r²SCAN run on B2 cobalt aluminide(110), slab: large finished: adsorption energy of Cl by r2SCAN = -1.41 eV
r²SCAN run on MgPtGa in F-43m finished: shear modulus = 23 GPa, Young's modulus = 65 GPa
r²SCAN run on Na3GaO2(O2) in P-1, triclinic finished: density = 3.10 g/cm³, cohesive energy = 3.69 eV/atom
r²SCAN run on Sr3Sc4O9 in R3, rhombohedral finished: bulk modulus = 136 GPa
r²SCAN+U ΔSCF run on Gd4Si3O12 in R3, rhombohedral finished: Stokes shift of Ce³⁺ = 0.32 eV
HSE run on KInSe in Cmcm, orthorhombic finished: computed band gap = 0.6 eV
r²SCAN run on Ti7MoN8 in P-43m, neutral N vacancy finished: change of the net moment by a vacancy = 0.00 μB
r²SCAN run on HfTi4N5 in I4/mmm, (110) surface finished: work function = 2.5 eV
GGA-PBEsol run on Ti2GeSi3 in Pmma, orthorhombic finished: shear modulus = 106 GPa, Young's modulus = 253 GPa
HSE run on NaSiSe2 in P2/c, monoclinic finished: computed least direct gap = 2.68 eV, computed band gap with spin-orbit coupling = 2.65 eV
r²SCAN run on Nb31VGe15B in Cm, monoclinic finished: net moment = 0.0 μB per atom
HSE run on Ac2Th2O7 in Fd-3m, cubic finished: computed least direct gap = 3.88 eV